DFT results

crystal  space group  functional  calculated E_g [eV]  measured
K3WO3F3  R3  r²SCAN  5.05  K3WO3F3 (monoclinic, Cm): band gap = 4.3 eV (298 K)